DFT results

| Compound | Symmetry | Case | Method | Remark | Total (electronic + ionic) dielectric constant | lab value |
|---|---|---|---|---|---|---|
| YScN$_{2}$ | P3m1, No. 156 | - | PBEsol | - | 17.1 | - |
| 4H-stannic sulfide | - | -1.6% biaxial strain in the (0001) plane | PBE+D3(BJ) | - | 14.4 | unstrained SnS2 (P-3m1): static permittivity = 17.8 (in the basal plane, infrared reflectivity) |
| zinc silicon nitride | R3m, No. 160 | - | PBEsol | doubtful | 10.8 | - |
| Al$_{4}$P$_{3}$As | R3m, No. 160 | +6.75% shear strain between [1-100] and [0001] | PBE | - | 10.8 | - |
| Al$_{3}$PAs$_{2}$ | I-4m2, No. 119 | +1.2% uniaxial strain along [001] | PBE | - | 11.2 | - |
| spinel Y2CdS4 | Fd-3m | - | r²SCAN | - | 13.0 | - |
| LiNbO3-type zinc metatitanate | R3c, No. 161 | - | PBEsol | - | 36.9 | ZnTiO3 (ilmenite, R-3): static permittivity = 19 (ceramic, microwave, 10 GHz) |
| Hf$_{2}$N$_{2}$O | Cmc2$_{1}$, No. 36 | - | PBE | - | 7.1 | - |
| wurtzite AlN | P63mc | on the lattice of GaN | PBE | - | 10.0 | unstrained AlN (P63mc): static permittivity = 9 |
| CdMgSSe | P3m1, No. 156 | +3.6% uniaxial strain along [11-20] | PBEsol | - | 8.5 | - |
| scheelite zirconium orthogermanate | - | - | PBEsol | - | 18.7 | - |
| SnSiO4 | Cmmm | -1% biaxial strain in the (001) plane | PBEsol | - | 12.8 | - |